Calculated properties

cubic MgZrAuZn (space group F-43m, #216) by WC => lowest optical phonon at the zone centre (negative if imaginary) 111.7 cm⁻¹
tetragonal PdAu₂InSb₂ (space group P-4m2, #115) by GGA-PBEsol => lowest optical phonon at the zone centre (negative if imaginary) -49.73 cm⁻¹